Computed values

PBEsol ΔSCF on r²SCAN+rVV10 geometries run on amorphous HfO2 with 6.7 F per nm², surface Hf atom (bonded to 5 O and F, and to Br of the adsorbate; 3.2 Å below the adsorbate-free surface's top heavy atom) beside reacted HBr (split into Br (on Hf) and H (on O)), coverage 0.84 per nm² (remark: its lab check passed, but had no case like this; one small patch, and a learned potential made the glass; the surface is metastable, as it has a lower form; its calibration, in a metal, may not carry over; other products may be lower; less sure for a transition metal in a compound) finished: binding energy E_b of the hafnium 4f7/2 level with respect to the vacuum level of the surface without adsorbates (calibrated to one measured line) = 22.00 eV